Computed values

rev-vdW-DF2 run on individual nitrogen adatom on the surface of monolayer 1T-PtS2 (remark: the same calculation in r2SCAN+rVV10 missed its lab check on barriers; the adatom is metastable, as it's lower once it enters or rearranges the surface; it may sink or react before it hops) finished: minimum activation energy for surface diffusion by hopping = 1.603 eV
RPBE run on individual Ag adatom on Mo(110) at +1.5% (tensile) in-plane biaxial strain (remark: not checked against measurements) finished: minimum activation energy for surface diffusion by hopping = 0.139 eV
r2SCAN+rVV10 run on individual molybdenum adatom on the surface of monolayer 1T-ZrS2 (remark: this method missed its lab check on barriers; assumes that the spin changes freely along the path) finished: minimum activation energy for surface diffusion by hopping = 1.506 eV
RPBE run on a single Zn adatom on θ-TaN(0001), with a full layer of NH in the places of the next N (remark: the same calculation in r2SCAN+rVV10 missed its lab check on barriers; the program warned about an electronic state; an idealized termination) finished: minimum activation energy for surface diffusion by hopping = 0.000 eV
r2SCAN+rVV10 run on single iridium adatom on the fluorine-terminated (111) surface of silicon (one fluorine atom per top-layer atom) (remark: this method missed its lab check on barriers; it lies within the top layers, so is no ordinary adatom; the saddle lies beneath the surface; may depend on the cell and k-mesh; an idealized termination) finished: minimum activation energy for surface diffusion by hopping = 0.538 eV
DFT (PBEsol) run on isolated Co adatom on Ru(0001) whose top layer contains Mo at a fraction of 1/4 (remark: not checked against measurements; the added element's arrangement is assumed) finished: minimum activation energy for surface diffusion by hopping = 0.386 eV
r2SCAN+rVV10 run on a single Cu adatom on Nb(100) (remark: this method missed its lab check on barriers) finished: minimum activation energy for surface diffusion by hopping = 0.725 eV, adatom–surface atom exchange barrier, Eex = 1.012 eV
r2SCAN+rVV10 run on single Ru adatom on one-layer MoTe2 (remark: this method missed its lab check on barriers; the adatom is metastable, as it's lower once it enters or rearranges the surface) finished: minimum activation energy for surface diffusion by hopping = 0.887 eV
rev-vdW-DF2 run on single Ta adatom on one-layer WSe2 (remark: the same calculation in r2SCAN+rVV10 missed its lab check on barriers; a closer site of lower spin may have been missed; the adatom is metastable, as it's lower once it enters or rearranges the surface; it may sink or react before it hops) finished: minimum activation energy for surface diffusion by hopping = 0.657 eV
DFT (PBEsol) run on individual phosphorus adatom on the surface of monolayer 1T-SnS2 (remark: the same calculation in r2SCAN+rVV10 missed its lab check on barriers) finished: minimum activation energy for surface diffusion by hopping = 0.544 eV
RPBE run on a single Zn adatom on two layers of pseudomorphic Zn on Cu(100) (remark: not checked against measurements; a lower route may have been missed; a lower site may have been missed; the adatom is metastable, as it's lower once it enters or rearranges the surface; it may sink or react before it hops; the adatom is partly embedded, or the surface buckles under it; probably depends on the cell's size; the added element's arrangement is assumed) finished: minimum activation energy for surface diffusion by hopping = 0.085 eV, Ea for hopping along the second-fastest diffusion direction = 0.139 eV
r2SCAN+rVV10 run on a single Sn adatom on bare CoSi2(111), ending in a Si-Co-Si trilayer (remark: this method missed its lab check on barriers) finished: minimum activation energy for surface diffusion by hopping = 0.625 eV
r2SCAN+rVV10 run on individual Ni adatom on Ag(111) at +1.5% (tensile) in-plane biaxial strain (remark: not checked against measurements) finished: minimum activation energy for surface diffusion by hopping = 0.075 eV
RPBE run on a single N adatom on Pt(100) (remark: the same calculation in r2SCAN+rVV10 missed its lab check on barriers) finished: minimum activation energy for surface diffusion by hopping = 0.271 eV
DFT (PBEsol) run on individual platinum atom adsorbed on the (111) surface of iridium under an equibiaxial compressive strain of 1.5% (remark: not checked against measurements) finished: minimum activation energy for surface diffusion by hopping = 0.273 eV
RPBE run on In monomer on Au(100) (remark: the same calculation in r2SCAN+rVV10 missed its lab check on barriers) finished: minimum activation energy for surface diffusion by hopping = 0.276 eV, adatom–surface atom exchange barrier, Eex = 0.199 eV